Q: What does PBEsol give for titanium diffusing along a symmetric Σ3 (112)[1-10] tilt boundary in FCC rhodium (remark: the same calculation in r2SCAN missed its lab check)?
A: The energy of the substitutional Ti above the most stable state of Ti there is 0.00 eV, the energy of the pair of substitutional Ti and a vacancy on Rh sites above the most stable state of Ti there is 1.61 eV and the energy of the Ti interstitial or interstitialcy above the most stable state of Ti there is 2.51 eV.

Task: estimate the PBEsol result for grain boundary diffusion of Ti in bcc W along the Σ5(210)[001] symmetric tilt boundary (remark: the same calculation in r2SCAN missed its lab check).
Answer: energy of the substitutional Ti above the most stable state of Ti there 0.00 eV, energy of the pair of substitutional Ti and a vacancy on W sites above the most stable state of Ti there 0.37 eV and energy of the Ti interstitial or interstitialcy above the most stable state of Ti there 2.45 eV